Computed values

bare Si(100), with buckled dimers (p(2×2)), band of the rock of CH3 bonded to Si (the highest in wavenumber of 3 such; 3 modes per cell) at the reacting site after the step SiMe3Cl → SiMe3* + Cl*, 1.2 nm² cell
functional: r2SCAN+rVV10
remark: the product may have lower forms
harmonic wavenumber (intensity-weighted mean): 846 cm-1
harmonic wavenumber with D in place of H: 707 cm-1

a-SiO₂ (4.1 F/nm²), etch step (*O)SiF3 + COF2(g) → *OCOF + SiF4(g) (COF2 breaking the last Si-O back bond; once the site has reacted with 1 HF), at the Si atom initially coordinated to three F at 1.56, 1.57 and 1.57 Å and one O at 1.61 Å, breaking the 1.61 Å bond, 1.45 nm² supercell
functional: transition-state theory on HSE06-D3(BJ)//r2SCAN+rVV10
remark: r2SCAN+rVV10 missed its lab check on barriers; one patch of a glass that a learned potential made; one site of one small amorphous model; the surface is metastable, as it has a lower form
log10 of the rate of crossing the barrier in s⁻¹ (from the gas at 1 Torr, per free site, 25 °C): -21.8
log10 of the rate of crossing the barrier in s⁻¹ (from the gas at 1 Torr, per free site, 250 °C): -12.4
log10 of the rate of crossing the barrier in s⁻¹ (from the gas at 1 Torr, per free site, 600 °C): -7.2
log10 of the rate constant of crossing the barrier in s⁻¹ (from the adsorbed state, 25 °C): -13.8
log10 of the rate constant of crossing the barrier in s⁻¹ (from the adsorbed state, 250 °C): -3.6